DFT results

## LaY₂RhAl₃Si₂ (space group Amm2, no. 38)
r²SCAN results
electric field gradient Vzz at Rh: 3.11 ×10²¹ V/m²
electric field gradient asymmetry η at the rhodium nucleus: 0.21
electric field gradient Vzz at Si: -3.89 ×10²¹ V/m²
electric field gradient asymmetry η at the silicon nucleus: 0.31

## Ba2AmMoO6 (space group C2/m)
r2SCAN+U results
atomic volume: 15.4 A^3/atom

## C₁₂H₂₂CoO₆ (space group P1̄, no. 2)
r2SCAN+rVV10 results
oxygen 2p occupation number per atom: 4.7
O 2p-band center vs. VBM (occupied states): -5.31 eV

## YbCo₄O₈ (space group C2/m, no. 12)
r2SCAN+U results
mean atoms-in-molecules (AIM) basin volume for Yb: 13.2 Å³
mean atoms-in-molecules (AIM) basin volume for Co: 7.0 Å³
mean atoms-in-molecules (AIM) basin volume for O: 12.6 Å³

## Na₂CeCdO₄ (space group P2/m, no. 10)
r²SCAN results
oxygen 2p occupation number per atom: 5.0
O 2p-band center vs. VBM (occupied states): -1.50 eV

## Ca₄Te₃Br₂ (space group C2/m, no. 12)
r2SCAN+rVV10 results
electron effective mass: 0.55 m0

## Zr₃TaSe₈ (space group R3̄m, no. 166)
r2SCAN+rVV10 results
N_4d(EF) of Zr in states/(eV·Zr atom): 0.54
N_5d(EF) of Ta in states/(eV·Ta atom): 1.39
N_4p(EF) of Se in states/(eV·Se atom): 0.11

## CaY2Pd4Ga2 (space group C2/m)
r²SCAN results
density of states at the Fermi level: 0.51 per eV per atom

## Fe2Ga9 (space group P21/c)
r²SCAN results
C44: 69.6 GPa
C55: 45.5 GPa
C66: 60.2 GPa
C15: -20.4 GPa
C25: 1.7 GPa
C35: -16.0 GPa

## AgAlTeS (space group Cc, no. 9)
r2SCAN+rVV10 shifted to the HSE06 gap results
long-wavelength refractive index: 2.54
high-frequency dielectric constant: 6.44
refractive index at a wavelength of 589 nm: 2.73
static electronic birefringence: 0.097
double refraction for 589 nm light: 0.118
photon energy at which the direct absorption coefficient reaches 1 μm⁻¹: 2.68 eV

## Sr₆Cr₂RuO₁₂ (space group P1̄, no. 2)
r2SCAN+U results
shortest Cr–O distance: 1.87 Å
shortest Ru–O distance: 1.92 Å
shortest Sr–O distance: 2.46 Å

## Ca₃ScZn₄ (space group P4/mmm, no. 123)
r²SCAN results
interband contribution to ε2 at 3 eV: 7.8
interband contribution to ε2 at 5 eV: 4.5

## CaMg₅Pt₂ (space group Immm, no. 71)
r²SCAN results
C44: 13.0 GPa
C55: 30.9 GPa
C66: 37.7 GPa

## KVOCl₄ (space group C2, no. 5)
r2SCAN + spin-orbit coupling results
magnitude of the valence-band spin splitting: 3 meV
spin splitting of the conduction band: 2 meV

## ZnInP (space group R3̄m, no. 166)
r²SCAN results
electric field gradient Vzz at Zn: 2.14 ×10²¹ V/m²
electric field gradient asymmetry η at the zinc nucleus: 0.00
magnitude of the Zn quadrupole coupling constant: 6.31 MHz
highest nuclear quadrupole resonance frequency of zinc: 1.89 MHz
electric field gradient Vzz at In: -2.41 ×10²¹ V/m²
electric field gradient asymmetry η at the indium nucleus: 0.00

## C₁₆H₂₈CoN₂O₈ (space group P1̄, no. 2)
r2SCAN+rVV10 results
magnitude of the Co quadrupole coupling constant: 129 MHz
highest nuclear quadrupole resonance frequency of cobalt: 25.8 MHz

## Bi6O7Cl3F (space group Pnma)
r²SCAN results
hull distance: 0.0 meV/atom
cohesive energy Ec: 3.76 eV per atom
ρ: 8.18 g/cc
ΔHf (incl. SOC): -1.335 eV per atom
observed: density = 8.27 g/cm³ (single crystal)

## Sc₂ZrGa₂ (space group P4/mbm, no. 127)
r²SCAN results
λ at the reflectance dip: 480 nm
reflectance at the dip minimum: 39 %

## YZr₂Zn₂ (space group Cmcm, no. 63)
r²SCAN results
maximum ρλ over the transport axes: 40.4 ×10⁻¹⁶ Ω m²

## Fe₆Ni₅Ir (space group Cmmm, no. 65)
r²SCAN results
magnetic moment per atom: 1.78 μB/atom

## Sr₂Rh (space group Pnma, no. 62)
r²SCAN results
shortest Sr–Rh distance: 3.07 Å

## beta-HfB₂O₅
r²SCAN results
me* (14° from a*): 1.6 m0
electron mass 14° off the c-axis: 2.5 m0
effective electron mass in the b direction: 5.8 m0

## BaIrZn₂ (space group Cmcm, no. 63)
r²SCAN results
barium 5p occupation number per atom: 6.0
occupied Ba 5p band centre relative to EF: -13.87 eV
iridium 5d occupation number per atom: 8.7
occupied Ir 5d band centre relative to EF: -2.19 eV
zinc 3d occupation number per atom: 10
occupied Zn 3d band centre relative to EF: -7.27 eV

## Am₂I₅ (space group P2₁/m, no. 11)
r2SCAN+rVV10 results
magnetic moment per atom: 1.86 μB/atom